tetragonal HfO2 (space group No. 137), substitutional scandium on the hafnium site by DD-RSH-CAM -> distance between Sc and its nearest neighbor O in the +1 charge state 2.00 Å, Sc dopant offset from the lattice site at q = +1 0.30 Å, distance between Sc and its nearest neighbor O in the -1 charge state 2.08 Å, Sc dopant offset from the lattice site at q = -1 0.01 Å
m-ZrO2, substitutional scandium on the zirconium site by DD-RSH-CAM (remark: this charge state isn't settled) -> distance between Sc and its nearest neighbor O in the +3 charge state 2.03 Å, Sc dopant offset from the lattice site at q = +3 0.34 Å, distance between Sc and its nearest neighbor O in the +2 charge state 2.02 Å, Sc dopant offset from the lattice site at q = +2 0.36 Å, distance between Sc and its nearest neighbor O in the +1 charge state 2.07 Å, Sc dopant offset from the lattice site at q = +1 0.22 Å
rutile SnO2 (space group No. 136), substitutional scandium on the tin site by hybrid DFT (HSE06) -> distance between Sc and its nearest neighbor O in the +1 charge state 1.97 Å, Sc dopant offset from the lattice site at q = +1 0.30 Å, distance between Sc and its nearest neighbor O in the 0 charge state 2.01 Å, Sc dopant offset from the lattice site at q = 0 0.15 Å
beta-Ga2O3 (space group No. 12), substitutional scandium on the gallium site, Wyckoff position 4i, 6-fold coordinated by O, average bond length 2.00 Å by DD-RSH-CAM (remark: this charge state isn't settled) -> distance between Sc and its nearest neighbor O in the +2 charge state 1.99 Å, Sc dopant offset from the lattice site at q = +2 0.28 Å, distance between Sc and its nearest neighbor O in the +1 charge state 2.02 Å, Sc dopant offset from the lattice site at q = +1 0.05 Å, distance between Sc and its nearest neighbor O in the 0 charge state 2.02 Å, Sc dopant offset from the lattice site at q = 0 0.04 Å
ceria (CeO2) (space group No. 225), substitutional scandium on the cerium site by DD-RSH-CAM (remark: this charge state isn't settled) -> distance between Sc and its nearest neighbor O in the +3 charge state 2.06 Å, Sc dopant offset from the lattice site at q = +3 0.44 Å
B-Nb2O5 (space group No. 15), substitutional scandium on the niobium site by hybrid DFT (HSE06) -> distance between Sc and its nearest neighbor O in the 0 charge state 1.97 Å, Sc dopant offset from the lattice site at q = 0 0.20 Å, distance between Sc and its nearest neighbor O in the -1 charge state 2.02 Å, Sc dopant offset from the lattice site at q = -1 0.19 Å, distance between Sc and its nearest neighbor O in the -2 charge state 1.98 Å, Sc dopant offset from the lattice site at q = -2 0.07 Å
ZnInGaO4 (space group R3m), Sc on In's site by hybrid DFT (HSE06) -> distance between Sc and its nearest neighbor O in the 0 charge state 2.13 Å, Sc dopant offset from the lattice site at q = 0 0.01 Å
B-Ta2O5, substitutional scandium on the tantalum site by DD-RSH-CAM -> distance between Sc and its nearest neighbor O in the 0 charge state 1.95 Å, Sc dopant offset from the lattice site at q = 0 0.23 Å, distance between Sc and its nearest neighbor O in the -1 charge state 1.99 Å, Sc dopant offset from the lattice site at q = -1 0.17 Å, distance between Sc and its nearest neighbor O in the -2 charge state 1.96 Å, Sc dopant offset from the lattice site at q = -2 0.04 Å
hexagonal La2O3 (space group P-3m1), Sc on La's site by DFT (r2SCAN) (remark: this charge state isn't settled) -> distance between Sc and its nearest neighbor O in the -2 charge state 2.00 Å, Sc dopant offset from the lattice site at q = -2 0.47 Å
romarchite (SnO), substitutional scandium on the tin site by hybrid DFT (HSE06) -> distance between Sc and its nearest neighbor O in the +1 charge state 2.03 Å, Sc dopant offset from the lattice site at q = +1 0.31 Å